Calculated properties

With RPBE at r2SCAN's lattice, we obtain for a calcium–nitrogen defect pair (Ca_Zr–N_O) in baddeleyite (O2Zr) (charge +3, at a 3-fold site of O, C1 symmetry, local vibrational mode: the 3rd highest of 3) (remark: its lab check passed, but had no case like this; the structure may be metastable in r2SCAN) a harmonic vibrational frequency of 865 1/cm.